diamond cubic Si (space group Fd-3m), Zn on Si's site, charge -2, no free-carrier scattering, 1e20 defects/cm³ by HSE06 (partly with r²SCAN force constants) + T-matrix and Boltzmann transport (remark: the same calculation in r2SCAN missed its lab check on dopants that give free carriers) => 300 K lattice thermal conductivity with phonon MFPs boundary-limited to 20 nm 13.3 W/m-K, 300 K lattice thermal conductivity with phonon MFPs boundary-limited to 100 nm 25.7 W/m-K, 300 K lattice thermal conductivity with phonon MFPs boundary-limited to 1000 nm 43.1 W/m-K
decomposition of surface-bound RuCl2(CO)3 to surface-bound RuCl2(CO)2 and CO on aluminum-terminated RuAl(100) by optB88-vdW//rev-vdW-DF2 (remark: this method puts whole depositions too far uphill) => energy change of the surface reaction, each species adsorbed on its own -0.11 eV
amorphous phase of In-Ga-Zn-O with 2:3:1 cation stoichiometry, In atom (bonded to 5 O at 2.05 to 2.28 Å), quenched, defect-free, sample ID 2 by LAK on r²SCAN geometries (remark: such values missed their lab check, which had only other elements; a learned potential made the glass) => ¹¹⁵In quadrupolar coupling constant C_Q -203 MHz
NiSi(010) (clean surface, Pnma indexing, b = shortest axis), Ta atom (bonded to 5 Cl, and to 2 Ni and Si of the surface) of intact adsorbed TaCl5, coverage 0.89 × 10¹⁴ cm⁻² by r²SCAN ΔSCF on r²SCAN+rVV10 geometries (remark: its lab check passed, but had no case like this; the thin slab distorts; the surface is metastable, as it has a lower form; its calibration, in a metal, may not carry over; at best metastable, as a reacted form is lower; less sure for a transition metal in a compound) => Ta 4f7/2 core-level binding energy relative to EF (calibrated against one experimental peak) 25.00 eV